Computed values

| formula | symmetry | system | theory | remark | result |
|---|---|---|---|---|---|
| 4H-SiC | - | vacancy–hydrogen complex (V(C)–H(i)), 4H polytype, charge 0, spin 1/2, on the quasi-cubic site of C, about Cs symmetry, nucleus: C with 4 Si at 1.88 to 1.90 Å, 1.9 Å from the atom with the most spin | HSE | - | A(¹³C) principal value (smallest in magnitude) 25.8 MHz; middle principal component of the carbon-13 HFC tensor (ordered by magnitude) 26.8 MHz; principal ¹³C hyperfine coupling constant of largest magnitude 39.3 MHz; core-polarization contribution to the ¹³C isotropic hyperfine coupling constant -3.62 MHz |
| amorphous InGaZnO4 | - | Ga atom (neighbours O at 1.81, 1.85 and 1.88 Å; H at 1.60 Å; nearest metal Ga at 2.90 Å; 1.6 Å from the defect) at an O vacancy holding one H (charge +1; as H on metal; the missing O was bonded to 1 In, 2 Ga and 1 Zn; nearest metals Ga at 1.8 Å, Zn at 2.1 Å, In at 2.3 Å, Ga at 2.3 Å and Ga at 3.4 Å) | LAK ΔSCF on r2SCAN geometries | not checked against measurements; a learned potential made the glass; without the cell's charged background, about 0.2 eV higher per unit of positive charge | gallium 2p core-level binding energy minus its mean value in the film without defects -0.21 eV |
| amorphous SiO2 surface with an OH density of 4.1 nm⁻² | - | MoCl5 adsorbed on a full inhibitor layer of ethanol (bound by EtOH + OH* → C2H5O* + H2O; 3.4 per nm²), less one molecule per cell,, in-plane cell area 1.45 nm² | transition-state theory on r2SCAN+rVV10 | not checked against measurements; one patch of a glass that a learned potential made; the slab has a lower form; with estimated vibrations | Arrhenius parameter E_a of molecular desorption at 400 °C 1.02 eV; log10(A_des / s⁻¹) for molecular desorption at 400 °C 17.6; log10 of the molecular desorption rate constant in s⁻¹ at 250 °C 7.7; log10 of the molecular desorption rate constant in s⁻¹ at 400 °C 9.9; log10 of the molecular desorption rate constant in s⁻¹ at 550 °C 11.3 |
| amorphous indium zinc oxide with an atomic In:Zn ratio of 1:5 | - | In atom (bonded to 5 O; to 6 O without the defect; 3.20 Å from the defect) at interstitial H (charge -1; as H on metal; nearest metals Zn at 1.7 Å, Zn at 1.9 Å, In at 2.5 Å, Zn at 2.6 Å and Zn at 2.7 Å) | r²SCAN | not checked against measurements; a learned potential made the glass; usually not the lowest form at this charge; without the cell's charged background, about 0.2 eV higher per unit of positive charge; with the core hole its sign may differ | initial-state In 1s core-level binding energy shift relative to the In average in the defect-free film 0.06 eV; defect-induced initial-state shift in the In 1s binding energy of the same atom 0.24 eV |
| gaseous RhBr4 | - | name: rhodium tetrabromide | ωB97M-V without VV10//ωB97X-D3(BJ) | - | dipole moment 0.01 D |
| gaseous TiEtCl | - | name: chloro(ethyl)titanium | CCSD(T)//ωB97X-D3(BJ) | not checked against measurements; spin-contaminated | vertical electron affinity EA_v 0.66 eV |
| aqueous reaction of the HF2⁻ ion with Ti(OH)3-NHTi(OH)3 (a model cluster for the oxidised surface of titanium nitride) that breaks the Ti–N bond | - | with 3 extra explicit water molecules and 1 M etchant, route where the new group first attaches to the metal | r2SCAN-D4/SMD//B3LYP-D4 | this method missed its lab check; includes the metal's uptake of water; the metal may hold too few waters; forms with a further bridge, which can be much lower, were left out | complexation free energy at 25 °C (reactant complex minus separated reactants) -25.5 kJ/mol; free energy of the Ti–F bond-forming transition state TS1 relative to the isolated reactants at 25 °C -1.5 kJ/mol; free-energy difference at 25 °C (first intermediate, with the bond intact and a non-water entering group attached to the metal, minus separated reactants) -48.1 kJ/mol; Gibbs free energy change ΔG on going from the separated reactants to the second TS (Ti–F bond formation) at 25 °C -36.9 kJ/mol; ΔG(separated reactants → Int2) at 25 °C, with the bond still intact and a new ligand other than water on the metal -88.4 kJ/mol; Gibbs free energy change from the isolated reactants to transition state 3 (titanium–nitrogen bond scission) at 25 °C -58.6 kJ/mol |
| Ni–CH2CHCH bond cleavage in adsorbed Ni(CH2CHCH), giving Ni* + CH2CHCH*, on Ni/Si-terminated NiSi(111) | - | - | optB88-vdW//rev-vdW-DF2 | this method puts whole depositions too far uphill | reaction energy E_rxn, non-interacting separate adsorbates -0.06 eV |
| MoO2F* → MoOF* + O* on Mo(111) | - | - | harmonic transition-state theory on RPBE//rev-vdW-DF2 | - | lg(k_fwd/s⁻¹) at 200 °C 5.9; lg(k_fwd/s⁻¹) at 300 °C 7.2; lg(k_fwd/s⁻¹) at 400 °C 8.2; log10 of the reverse rate constant in s⁻¹ at 300 °C, per site at unit coverages 11.3 |
| theta-Al2O3 (001) slab model (space group C2/m, 6 cation layers, no substrate) | - | indices based on a 11.8 × 2.9 × 5.6 Å unit cell, -2% in-plane biaxial strain, no adsorbates | HSE06 on r2SCAN+rVV10 geometries | not checked against measurements; the k-mesh can miss a band edge | χ (bulk CBM, two-surface average) 1.12 eV |
| freestanding (100)-oriented nonpolar Pbcn ZrO2 thin film with a thickness of 4 cation layers | - | orientation given in the axes of a 5.0 × 5.6 × 5.2 Å cell, both faces clean | HSE06 on r2SCAN+rVV10 geometries | not checked against measurements; the Pbcn crystal isn't quite a minimum; the film left that phase as it relaxed, and what it became depends on the search | slab energy in excess of the bulk crystal divided by the total area of both surfaces 1.487 J m⁻²; relative energy ΔE referenced to monoclinic P21/c bulk 787.6 meV per cation; absolute electrostatic potential energy difference between the vacuum regions on either side of the slab 0.00 eV |
| monoclinic HfO2 | #14 | substitutional vanadium on the hafnium site, spin magnetic moments of 1 and 0 μB in charge states +2 and +1, respectively | HSE | the same atoms are lower as another defect; the host also self-traps holes; such barriers missed their lab check, and real ones can be far lower | E_b,p (classical, CC diagram, q = +1 before capture) 0.15 eV |